{"formula": "Ag7Cu", "sg": "I4/mmm", "case": "neutral Cu interstitial, 32-atom cell, Ag-rich", "xc": "r2SCAN", "energy of formation [eV]": 1.49}
{"formula": "Y2Sc2CSb2", "sg": "I4/mmm", "case": "neutral Sb-on-Y antisite, 35-atom supercell, referenced to the pure elements", "xc": "HSE06", "remark": "doubtful: it includes the strain energy of another functional's geometry", "energy of formation [eV]": 3.32}